Task: estimate the scalar-relativistic LDA result for a pair of neutral F and Si atoms in vacuum (lowest state found, head-on (180° c.m. scattering), c.m. energies) (remark: not checked against measurements).
Answer: minimum internuclear distance at a collision energy of 1 eV 1.158 Å, minimum internuclear distance at a collision energy of 3 eV 1.128 Å, minimum internuclear distance at a collision energy of 10 eV 1.050 Å, minimum internuclear distance at a collision energy of 30 eV 0.927 Å, minimum internuclear distance at a collision energy of 100 eV 0.745 Å and minimum internuclear distance at a collision energy of 300 eV 0.519 Å

Q: What does scalar-relativistic r²SCAN give for an isolated pair of neutral Zr and Tl atoms (lowest electronic state found, head-on collision, by centre-of-mass energy) (remark: not checked against measurements; r2SCAN's free Zr atom has a configuration that isn't the lowest in CCSD(T); lacks spin-orbit coupling, which matters here)?
A: The minimum internuclear distance at a collision energy of 1 eV is 2.204 Å, the minimum internuclear distance at a collision energy of 3 eV is 2.074 Å, the minimum internuclear distance at a collision energy of 10 eV is 1.831 Å, the minimum internuclear distance at a collision energy of 30 eV is 1.557 Å and the minimum internuclear distance at a collision energy of 100 eV is 1.245 Å.

Q: What does scalar-relativistic MP2 give for an isolated pair of neutral N and Ge atoms (lowest electronic state found, head-on collision, by centre-of-mass energy) (remark: not checked against measurements)?
A: The minimum internuclear distance at a collision energy of 1 eV is 1.321 Å, the minimum internuclear distance at a collision energy of 3 eV is 1.272 Å, the minimum internuclear distance at a collision energy of 10 eV is 1.163 Å, the minimum internuclear distance at a collision energy of 30 eV is 1.005 Å, the minimum internuclear distance at a collision energy of 100 eV is 0.779 Å and the minimum internuclear distance at a collision energy of 300 eV is 0.568 Å.

Q: What does scalar-relativistic r²SCAN give for a pair of neutral N and Mg atoms in vacuum (lowest state found, head-on (180° c.m. scattering), c.m. energies) (remark: not checked against measurements)?
A: The minimum internuclear distance at a collision energy of 1000 eV is 0.2883 Å and the minimum internuclear distance at a collision energy of 3000 eV is 0.1601 Å.

Task: estimate the scalar-relativistic Hartree-Fock result for a pair of neutral Li and F atoms in vacuum (lowest state found, head-on (180° c.m. scattering), c.m. energies) (remark: not checked against measurements).
Answer: minimum internuclear distance at a collision energy of 1000 eV 0.1644 Å and minimum internuclear distance at a collision energy of 3000 eV 0.0811 Å

Task: estimate the scalar-relativistic r²SCAN result for a pair of neutral Ba and Ta atoms in vacuum (lowest state found, head-on (180° c.m. scattering), c.m. energies) (remark: not checked against measurements).
Answer: minimum internuclear distance at a collision energy of 300 eV 1.009 Å, minimum internuclear distance at a collision energy of 1000 eV 0.754 Å and minimum internuclear distance at a collision energy of 3000 eV 0.556 Å

Q: What does scalar-relativistic Hartree-Fock give for a pair of neutral Sr and La atoms in vacuum (lowest state found, head-on (180° c.m. scattering), c.m. energies) (remark: not checked against measurements)?
A: The minimum internuclear distance at a collision energy of 1 eV is 2.804 Å, the minimum internuclear distance at a collision energy of 3 eV is 2.407 Å, the minimum internuclear distance at a collision energy of 10 eV is 2.007 Å, the minimum internuclear distance at a collision energy of 30 eV is 1.656 Å, the minimum internuclear distance at a collision energy of 100 eV is 1.290 Å and the minimum internuclear distance at a collision energy of 300 eV is 0.981 Å.

Task: estimate the scalar-relativistic MP2 result for a pair of neutral Cd and Ta atoms in vacuum (lowest state found, head-on (180° c.m. scattering), c.m. energies) (remark: not checked against measurements).
Answer: minimum internuclear distance at a collision energy of 300 eV 0.966 Å

Task: estimate the scalar-relativistic PBE0 result for a pair of neutral Cr and Nb atoms in vacuum (lowest state found, head-on (180° c.m. scattering), c.m. energies) (remark: not checked against measurements).
Answer: minimum internuclear distance at a collision energy of 1000 eV 0.585 Å and minimum internuclear distance at a collision energy of 3000 eV 0.4046 Å

Q: What does scalar-relativistic r²SCAN give for a pair of neutral Y and Te atoms in vacuum (lowest state found, head-on (180° c.m. scattering), c.m. energies) (remark: not checked against measurements)?
A: The minimum internuclear distance at a collision energy of 1000 eV is 0.702 Å and the minimum internuclear distance at a collision energy of 3000 eV is 0.4955 Å.

Task: estimate the scalar-relativistic MP2 result for a pair of neutral Fe and Lu atoms in vacuum (lowest state found, head-on (180° c.m. scattering), c.m. energies) (remark: not checked against measurements).
Answer: minimum internuclear distance at a collision energy of 100 eV 1.022 Å and minimum internuclear distance at a collision energy of 300 eV 0.830 Å

Q: What does scalar-relativistic MP2 give for an isolated pair of neutral C and As atoms (lowest electronic state found, head-on collision, by centre-of-mass energy) (remark: not checked against measurements)?
A: The minimum internuclear distance at a collision energy of 1000 eV is 0.371 Å and the minimum internuclear distance at a collision energy of 3000 eV is 0.2262 Å.

Q: What does scalar-relativistic ωB97M-V give for a pair of neutral C and Sr atoms in vacuum (lowest state found, head-on (180° c.m. scattering), c.m. energies) (remark: not checked against measurements)?
A: The minimum internuclear distance at a collision energy of 1000 eV is 0.3931 Å and the minimum internuclear distance at a collision energy of 3000 eV is 0.2454 Å.

Q: What does scalar-relativistic r²SCAN give for the Ir + Ir system (two neutral atoms in free space) (lowest state found, head-on (180° c.m. scattering), c.m. energies) (remark: not checked against measurements)?
A: The minimum internuclear distance at a collision energy of 1000 eV is 0.775 Å and the minimum internuclear distance at a collision energy of 3000 eV is 0.587 Å.

Task: estimate the scalar-relativistic MP2 result for a pair of neutral As and Nb atoms in vacuum (lowest state found, head-on (180° c.m. scattering), c.m. energies) (remark: not checked against measurements).
Answer: minimum internuclear distance at a collision energy of 1000 eV 0.619 Å and minimum internuclear distance at a collision energy of 3000 eV 0.4433 Å

Task: estimate the scalar-relativistic Hartree-Fock result for a pair of neutral Mg and Mn atoms in vacuum (lowest state found, head-on (180° c.m. scattering), c.m. energies) (remark: not checked against measurements).
Answer: minimum internuclear distance at a collision energy of 1 eV 2.543 Å, minimum internuclear distance at a collision energy of 3 eV 2.077 Å, minimum internuclear distance at a collision energy of 10 eV 1.579 Å, minimum internuclear distance at a collision energy of 30 eV 1.205 Å, minimum internuclear distance at a collision energy of 100 eV 0.904 Å and minimum internuclear distance at a collision energy of 300 eV 0.642 Å

Q: What does scalar-relativistic MP2 give for a pair of neutral Ni and Hg atoms in vacuum (lowest state found, head-on (180° c.m. scattering), c.m. energies) (remark: not checked against measurements; less sure, as one determinant describes the pair poorly)?
A: The minimum internuclear distance at a collision energy of 3 eV is 1.891 Å and the minimum internuclear distance at a collision energy of 10 eV is 1.640 Å.

Q: What does scalar-relativistic Hartree-Fock give for a pair of neutral Te and La atoms in vacuum (lowest state found, head-on (180° c.m. scattering), c.m. energies) (remark: not checked against measurements)?
A: The minimum internuclear distance at a collision energy of 1 eV is 2.252 Å, the minimum internuclear distance at a collision energy of 3 eV is 2.162 Å, the minimum internuclear distance at a collision energy of 10 eV is 1.964 Å, the minimum internuclear distance at a collision energy of 30 eV is 1.692 Å, the minimum internuclear distance at a collision energy of 100 eV is 1.340 Å and the minimum internuclear distance at a collision energy of 300 eV is 1.032 Å.

Task: estimate the scalar-relativistic CCSD(T) result for a pair of neutral Sc and Rh atoms in vacuum (lowest state found, head-on (180° c.m. scattering), c.m. energies) (remark: not checked against measurements).
Answer: minimum internuclear distance at a collision energy of 1000 eV 0.587 Å and minimum internuclear distance at a collision energy of 3000 eV 0.4027 Å

Q: What does scalar-relativistic LDA give for a pair of neutral Zr and Ta atoms in vacuum (lowest state found, head-on (180° c.m. scattering), c.m. energies) (remark: not checked against measurements)?
A: The minimum internuclear distance at a collision energy of 300 eV is 0.931 Å, the minimum internuclear distance at a collision energy of 1000 eV is 0.697 Å and the minimum internuclear distance at a collision energy of 3000 eV is 0.516 Å.

Q: What does scalar-relativistic ωB97M-V give for a pair of neutral Cr and Rb atoms in vacuum (lowest state found, head-on (180° c.m. scattering), c.m. energies) (remark: not checked against measurements)?
A: The minimum internuclear distance at a collision energy of 1000 eV is 0.570 Å and the minimum internuclear distance at a collision energy of 3000 eV is 0.393 Å.

Task: estimate the scalar-relativistic PBE0 result for a pair of neutral Hf and Bi atoms in vacuum (lowest state found, head-on (180° c.m. scattering), c.m. energies) (remark: not checked against measurements; lacks spin-orbit coupling, which matters here).
Answer: minimum internuclear distance at a collision energy of 1 eV 2.103 Å, minimum internuclear distance at a collision energy of 3 eV 2.017 Å, minimum internuclear distance at a collision energy of 10 eV 1.838 Å, minimum internuclear distance at a collision energy of 30 eV 1.595 Å and minimum internuclear distance at a collision energy of 100 eV 1.296 Å

Task: estimate the scalar-relativistic r²SCAN result for a pair of neutral K and Pd atoms in vacuum (lowest state found, head-on (180° c.m. scattering), c.m. energies) (remark: not checked against measurements).
Answer: minimum internuclear distance at a collision energy of 1 eV 1.833 Å, minimum internuclear distance at a collision energy of 3 eV 1.711 Å, minimum internuclear distance at a collision energy of 10 eV 1.517 Å, minimum internuclear distance at a collision energy of 30 eV 1.296 Å, minimum internuclear distance at a collision energy of 100 eV 1.031 Å and minimum internuclear distance at a collision energy of 300 eV 0.806 Å

Q: What does scalar-relativistic LDA give for a pair of neutral O and Re atoms in vacuum (lowest state found, head-on (180° c.m. scattering), c.m. energies) (remark: not checked against measurements; lacks spin-orbit coupling, which matters here)?
A: The minimum internuclear distance at a collision energy of 1 eV is 1.269 Å, the minimum internuclear distance at a collision energy of 3 eV is 1.242 Å, the minimum internuclear distance at a collision energy of 10 eV is 1.169 Å, the minimum internuclear distance at a collision energy of 30 eV is 1.047 Å and the minimum internuclear distance at a collision energy of 100 eV is 0.859 Å.

Q: What does scalar-relativistic r²SCAN give for an isolated pair of neutral Sc and Pd atoms (lowest electronic state found, head-on collision, by centre-of-mass energy) (remark: not checked against measurements)?
A: The minimum internuclear distance at a collision energy of 1 eV is 1.647 Å, the minimum internuclear distance at a collision energy of 3 eV is 1.581 Å, the minimum internuclear distance at a collision energy of 10 eV is 1.444 Å, the minimum internuclear distance at a collision energy of 30 eV is 1.261 Å, the minimum internuclear distance at a collision energy of 100 eV is 1.022 Å and the minimum internuclear distance at a collision energy of 300 eV is 0.806 Å.

Task: estimate the scalar-relativistic LDA result for an isolated pair of neutral Ga and Mo atoms (lowest electronic state found, head-on collision, by centre-of-mass energy) (remark: not checked against measurements).
Answer: minimum internuclear distance at a collision energy of 1000 eV 0.612 Å and minimum internuclear distance at a collision energy of 3000 eV 0.4364 Å

Q: What does scalar-relativistic LDA give for a pair of neutral Zn and Tc atoms in vacuum (lowest state found, head-on (180° c.m. scattering), c.m. energies) (remark: not checked against measurements)?
A: The minimum internuclear distance at a collision energy of 1 eV is 1.890 Å, the minimum internuclear distance at a collision energy of 3 eV is 1.763 Å, the minimum internuclear distance at a collision energy of 10 eV is 1.558 Å, the minimum internuclear distance at a collision energy of 30 eV is 1.324 Å, the minimum internuclear distance at a collision energy of 100 eV is 1.057 Å and the minimum internuclear distance at a collision energy of 300 eV is 0.824 Å.

Q: What does scalar-relativistic r²SCAN give for an isolated pair of neutral Na and Ta atoms (lowest electronic state found, head-on collision, by centre-of-mass energy) (remark: not checked against measurements)?
A: The minimum internuclear distance at a collision energy of 300 eV is 0.736 Å, the minimum internuclear distance at a collision energy of 1000 eV is 0.524 Å and the minimum internuclear distance at a collision energy of 3000 eV is 0.3603 Å.

Task: estimate the scalar-relativistic Hartree-Fock result for an isolated pair of neutral Ne and Tl atoms (lowest electronic state found, head-on collision, by centre-of-mass energy) (remark: not checked against measurements; lacks spin-orbit coupling, which matters here).
Answer: minimum internuclear distance at a collision energy of 1 eV 2.211 Å, minimum internuclear distance at a collision energy of 3 eV 1.887 Å, minimum internuclear distance at a collision energy of 10 eV 1.564 Å, minimum internuclear distance at a collision energy of 30 eV 1.297 Å and minimum internuclear distance at a collision energy of 100 eV 1.015 Å

Q: What does scalar-relativistic Hartree-Fock give for a pair of neutral O and Ca atoms in vacuum (lowest state found, head-on (180° c.m. scattering), c.m. energies) (remark: not checked against measurements)?
A: The minimum internuclear distance at a collision energy of 3 eV is 1.423 Å, the minimum internuclear distance at a collision energy of 10 eV is 1.214 Å, the minimum internuclear distance at a collision energy of 30 eV is 0.981 Å, the minimum internuclear distance at a collision energy of 100 eV is 0.751 Å, the minimum internuclear distance at a collision energy of 300 eV is 0.562 Å and the minimum internuclear distance at a collision energy of 1000 eV is 0.3554 Å.

Task: estimate the scalar-relativistic CCSD(T) result for a pair of neutral Ag and Ta atoms in vacuum (lowest state found, head-on (180° c.m. scattering), c.m. energies) (remark: not checked against measurements).
Answer: minimum internuclear distance at a collision energy of 300 eV 0.956 Å, minimum internuclear distance at a collision energy of 1000 eV 0.725 Å and minimum internuclear distance at a collision energy of 3000 eV 0.534 Å

Task: estimate the scalar-relativistic r²SCAN result for a pair of neutral S and W atoms in vacuum (lowest state found, head-on (180° c.m. scattering), c.m. energies) (remark: not checked against measurements).
Answer: minimum internuclear distance at a collision energy of 1000 eV 0.580 Å and minimum internuclear distance at a collision energy of 3000 eV 0.4101 Å